DFT results

compound, symmetry, case, method, remark, result
IrSF, #156, at 4 gigapascals, SevenNet-l3i5+D3(BJ) (machine-learned potential), -, V/N 15 Å³/atom
Pd5In7, #107, -, HSE06, -, electronic density of states near the Fermi level (within about 0.4 eV) 0.301 states/eV per atom
Ga2AlNAs2, #156, cell parameters taken from In2AlNAs2, r2SCAN, -, mean nearest-neighbour distance 2.294 Å; avg. 1NN shell distance (Ga site) 2.265 Å
SnGeO4, I-4m2, -2.4% biaxial strain in the (001) plane, r²SCANh, -, calculated minimum direct energy gap 3.630 eV
Mg4S3Te, R3m, -, PBEsol, -, enthalpy of formation -1.2 eV/atom
K4H2ClBr, P2/m, at 2 GPa, Hartree-Fock, -, calculated minimum direct energy gap 11.74 eV
Mg3SSe2, #71, ε_biax = -2% in the (001) plane, r2SCAN, -, E_strained − E_unstrained 8.022 meV atom⁻¹; average of the two in-plane principal stresses (tension taken as positive) -3.355 GPa
MgCd3SeTe3, R3m, +1.2% shear strain between [11-20] and [0001], r2SCAN, without LO-TO splitting, maximum zone-center phonon frequency (no LO-TO splitting) 256 cm-1